Task: estimate the r2SCAN+D3(BJ)-ATM result for the (101) surface of Sc2BiO2 (I4/mmm) (7.0 Å film) (remark: doubtful).
Answer: near-Fermi-level density of states (DOS, window half-width ≈ 0.2 eV) 0.197 states/eV per atom